First-principles data

crystal, space group, system, functional, remark, result
extra Mg atom in amorphous SiO2 with one OH group per six Si, -, "charge +2, mean over cells", DD-PBE0 on r²SCAN geometries, not checked against measurements; the glass is a bond-switching model; a lower path may be missing, barrier to migrate 10 Å from its lowest site 2.06 eV
L12 MgAg3, Pm-3m, r2SCAN structure, r2SCAN, -, mean Fermi velocity 14.0 ×10⁵ m/s
gaseous BiH2⁻, -, "singlet, anion of: bismuth dihydride", ωB97X-D3(BJ), -, harmonic wavenumber (mode 1 of 3 in ascending order) 773 cm-1; harmonic wavenumber (mode 2 of 3 in ascending order) 1735 cm-1; harmonic wavenumber (mode 3 of 3 in ascending order) 1737 cm-1
"the first transition state in the aqueous oxidation of the Si-Si bond of SiH2-Si on an edge of a ten-atom cage cut from silicon and capped with H, as on a (100) face (a cluster model of silicon) by HO2⁻", -, "3 further explicit waters, etchant at 1 mol/L, multistep oxidation; at this point: Si-O forms", ωB97M-V/SMD//B3LYP-D4, -, Si-Si Wiberg bond order (bond to the leaving group) 0.91; intrinsic atomic orbital charge on the central Si 0.34 e; intrinsic atomic orbital charge on the leaving Si -0.02 e; Si-O Wiberg bond order (forming bond) 0.12
asymmetric 50.1° grain boundary (2 -3 0)/(-2 8 -7) (Σ39) in fcc Cu, -, -, r²SCAN + Landauer transport, this method missed its lab check; a lower structure may exist; a form of nearly equal energy has another resistance, specific resistance 0.228 fΩ m²; mean electron reflection probability 21.0 %; Landauer conductance per area 0.9196 ×10¹⁵ S/m²
PtGa, P213, r2SCAN structure, r²SCAN + Boltzmann transport with a constant mean free path, this method missed its lab check, apparent carrier density from the size of the mean Hall coefficient at 295 K 0.499 ×10²² cm⁻³; Hall mobility at 295 K per nm of mean free path 4.80 cm²/(V s)
gas-phase dissociation GaMe(NHMe) → Ga(NHMe) + CH3, -, -, ωB97M-V//ωB97X-D3(BJ), not checked against measurements, bond dissociation energy at 0 K 1.10 eV
"H-terminated Si(001)-(2×1) apart from the reaction site, with one As atom in the nearest equivalent top-layer site not bonded to the reaction site", -, "reaction Si2H6(g) → SiH3* + SiH3* (dissociative adsorption) at the two atoms of one dimer (bare Si and bare Si), no H on As, 2.36 nm² cell", transition-state theory on rev-vdW-DF2//r²SCAN+rVV10, r2SCAN+rVV10 missed its lab check on barriers, "log10 of the rate of crossing the barrier in s⁻¹ (from the gas at 1 Torr, per free site, 400 °C) 1.3; log10 of the rate of crossing the barrier in s⁻¹ (from the gas at 1 Torr, per free site, 600 °C) 1.5; log10 of the rate of crossing the barrier in s⁻¹ (from the gas at 1 Torr, per free site, 800 °C) 1.7; log10 of the rate of crossing the barrier in s⁻¹ (from the gas at 1 Torr, per free site, 1000 °C) 1.9; log10 of the rate constant of crossing the barrier in s⁻¹ (from the adsorbed state, 400 °C) 9.2; log10 of the rate constant of crossing the barrier in s⁻¹ (from the adsorbed state, 600 °C) 10.0"
amorphous Si3N4 surface with 4.3 NH2 nm⁻² and 4.3 NH nm⁻², -, "reaction [C6H4N3]* + MoO2Cl2 → Cl* + [C6H4N3]MoO2Cl at a full inhibitor layer of benzotriazole (bound by benzotriazole + NH2* → C6H4N3* + NH3; 3.4 per nm²), 1.16 nm² cell", ωB97M-V//r²SCAN+rVV10, not checked against measurements; its edge-sharing tetrahedra may be unusually reactive; one patch of a glass that a learned potential made; the slab has a lower form, reaction energy (from the separated reactants to the adsorbed products) 0.15 eV; reaction energy (from the separated reactants to the separated products) 0.82 eV
amorphous 2:1:1 indium-gallium-zinc oxide, -, "In atom (bonded to 5 O at 2.04 to 2.42 Å), defect-free, quenched sample 6", r²SCAN with semicore states, "such values missed their lab check, which had only other elements; a learned potential made the glass", quadrupole coupling C_Q of ¹¹⁵In 253 MHz
Os2Al3-type Ru2Al3(110) roughened by a half-monolayer strip of its own atoms between two straight steps, -, "steps about 14.3 Å apart, 124 Å² surface cell", PBEsol + Boltzmann transport, the same calculation in r2SCAN missed its lab check on pure metals, "diffuseness 1 - p of electron scattering (share of drift momentum lost, 0 if specular) 0.810; added resistivity times thickness per surface of a thick film (averaged over current directions) 40.09 μΩ cm nm; added resistivity times thickness per surface of a thick film (current along [1-10], parallel to the steps) 18.27 μΩ cm nm; added resistivity times thickness per surface of a thick film (current along [001], across the steps) 61.84 μΩ cm nm"
CH2C* dissociation to CH2* + C* over the Si-terminated C54-TiSi2(111) slab, -, -, harmonic transition-state theory on rev-vdW-DF2, this method missed its lab check on barriers; the surface itself rearranges, "log10 of the backward rate constant in s⁻¹ (300 °C, per site at unit coverages) 2.4"
"gas-phase dissociative attachment (e + GaH(OH2) → H + Ga(OH2)⁻, anion made up of weakly associated fragments)", -, -, CCSD(T)//ωB97X-D3(BJ), not checked against measurements, thermochemical threshold energy at 0 K 2.42 eV
gaseous AsCl3, -, name: arsenic trichloride, ωB97X-D3(BJ), -, zero-point energy 0.111 eV
amorphous InGaZnO4, -, "Ga atom (bonded to 5 O at 1.88 to 2.00 Å), defect-free, quenched sample 3", LAK on r²SCAN geometries, such values missed their lab check; a learned potential made the glass, quadrupole coupling C_Q of ⁷¹Ga -7.2 MHz
"one Y atom on free-standing monolayer 1H-WS2 with two S vacancies, one in each face and as close as they can be", -, -, r²SCAN+rVV10, not checked against measurements, barrier to pass through the sheet from where it lands 6.04 eV
diamond-cubic Ge (Fd-3m) with 3.12% of its atoms replaced by B (1.4×10²¹ cm⁻³), -, "periodic array of neutral dopants, at the undoped r2SCAN lattice, no spin-orbit coupling, conduction band edge taken at L", r2SCAN, not checked against measurements, "dopant scattering potential for holes (rms matrix element times cell volume, between states 0.78 Å⁻¹ apart and 0.40 eV from the band edge) 22 eV Å³"
gas-phase reaction AlMe2(OMe) → AlMe(OMe) + Me, -, -, a collision-limit estimate on r²SCAN-D4//PBE0-D3(BJ), not checked against measurements, log10 of an upper bound on the high-pressure rate constant in s⁻¹ (200 °C) -17.3; log10 of an upper bound on the high-pressure rate constant in s⁻¹ (300 °C) -11.2; log10 of an upper bound on the high-pressure rate constant in s⁻¹ (400 °C) -6.9
Ir, Fm-3m, "under a constant hydrostatic tension of 2 GPa, in tension along [100], other stresses relaxed, stress and strain counted from the hydrostatic state", PBEsol, not checked against measurements; in r2SCAN an instability sets in before the peak, ideal tensile strength (first peak of the true stress) 51.6 GPa; engineering tensile strain at the peak stress 25 %
one absorbed water molecule (undissociated or split into a hydroxyl pair) in an amorphous oxide with cation ratio In:Ga:Zn = 2:1:3, -, "at a site beside a void where it rests at charge 0 as two hydroxyls, with O bonded to Zn at 2.03 Å, Zn at 2.23 Å, In at 2.27 Å, and O bonded to Ga at 1.89 Å, Zn at 1.99 Å, Zn at 2.20 Å", DD-PBE0, "a learned potential made the glass; not checked against measurements, and a related check on crystals missed; one site in one model; includes a lasting rearrangement of the glass", energy as two hydroxyls less that as the whole molecule -1.74 eV
alpha-Ca, -, -, r2SCAN, not checked against measurements, Fermi surface area summed over both spins 24.0 Å⁻²; mean Fermi velocity 5.64 ×10⁵ m/s; density of states at the Fermi level 1.27 states/(eV atom)
ZrAl, Cmcm, "vacancy-mediated Al self-diffusion jump, 2.64 Å jump with fractional vector 0, -0.14, 0.5", r²SCAN + a wind-force scattering model, this method missed its lab check; not relaxed in its magnetic state; its sign is often wrong in transition metals, "electron-wind coefficient K, the wind's effective charge times the resistivity (negative if pushed along the electron flow) (current along the jump) -147 μΩ cm; electron-wind coefficient K, the wind's effective charge times the resistivity (negative if pushed along the electron flow) (current along b) -92 μΩ cm; electron-wind coefficient K, the wind's effective charge times the resistivity (negative if pushed along the electron flow) (current along c) -176 μΩ cm"
"Si(001)-(2×1):H surface, apart from the reacting sites", -, "reaction SbH3(g) → SbH2* + H* (dissociative adsorption) at the two atoms of one dimer (bare Si and bare Si), 2.36 nm² cell", HSE06-D3(BJ)//r²SCAN+rVV10 with a CCSD(T) cluster correction, r2SCAN+rVV10 missed its lab check on barriers, activation barrier (from the adsorbed state) 0.52 eV; transition-state energy (relative to the separated reactants) -0.27 eV; reverse barrier 2.57 eV
In-substituted wurtzite Ga0.75Sc0.25N (16.7% cation-site substitution), -, "stress-free, one quasi-random Ga28Sc12In8N48 cell, single domain", r²SCAN+rVV10, not checked against measurements, "piezoelectric constant e33 1.51 C/m²; piezoelectric constant e31 -0.55 C/m²; piezoelectric constant e15 -0.30 C/m²; piezoelectric constant e31,f of a clamped film -1.26 C/m²"
w-AlN with 6.25% Zr and 2.08% compensating vacancies on the cation sublattice, -, "(0001) film at +3% biaxial strain, one quasi-random Al44Zr3N48 cell, single domain", r²SCAN+rVV10, not checked against measurements, elastic constant C11 323 GPa; elastic constant C12 106 GPa; elastic constant C13 111 GPa; elastic constant C33 234 GPa; elastic constant C44 126 GPa
reaction MoOCl4(g) + 3 H2(g) → Mo(s) + 4 HCl(g) + H2O(g), -, -, RPBE//rev-vdW-DF2, "this method missed its lab check, putting depositions too far uphill", electronic reaction energy 0.68 eV; reaction free energy with each gas at 1 bar (200 °C) 0.03 eV; reaction free energy with each gas at 1 bar (300 °C) -0.14 eV; reaction free energy with each gas at 1 bar (400 °C) -0.30 eV
amorphous SiO2 with 4.1 Si-CH3 per nm², -, "aniline adsorbed, 1.45 nm² cell, gas at 10 Pa", transition-state theory on ωB97M-V//r²SCAN+rVV10, not checked against measurements; one patch of a glass that a learned potential made; the slab may have a lower form, "log10 of the equilibrium fractional coverage by the intact molecule, ignoring reactions (250 °C) -4.8"
gaseous HONO⁻, -, "doublet, anion of: nitrous acid", ωB97X-D3(BJ), -, O-H bond length 0.968 Å; shortest N-O bond length 1.255 Å; longest N-O bond length 1.569 Å
the reaction Ni(CH2CHCH2)2(g) + AlI3(g) → NiAl(s) + 3 C2H2(g) + 1/2 H2(g) + 3 HI(g), -, -, ωB97M(2) with measured sublimation enthalpies and rev-vdW-DF2's formation energy of the solid, the same calculation in ωB97M-V missed its lab check, reaction enthalpy at 298 K 8.01 eV
gaseous CdH, -, -, PBE0-D3(BJ), -, dipole moment 0.71 D; HOMO energy -5.34 eV; calculated HOMO-LUMO gap 2.91 eV; zero-point energy 8.5 kJ/mol; standard entropy at 298 K 212 J/(mol K); harmonic wavenumber of the strongest infrared band 1427 cm-1
rutile GeO2, P42/mnm, "As on Ge's site next to F on O's site, charge 0", r2SCAN, -, Bader charge of O (mean over 2 atoms 2.9 Å from the defect's centre) -1.29 e; Bader charge of O (one atom 3.0 Å from the defect's centre) -1.25 e; Bader charge of O (mean over 2 atoms 3.4 Å from the defect's centre) -1.29 e; Bader charge of O (one atom 3.5 Å from the defect's centre) -1.29 e; Bader charge of O (one atom 4.4 Å from the defect's centre) -1.30 e
dissociative electron attachment to gas-phase SeOCl yielding SeCl⁻ + O, -, -, r²SCAN-D4//ωB97X-D3(BJ), not checked against measurements, thermochemical threshold energy at 0 K 1.88 eV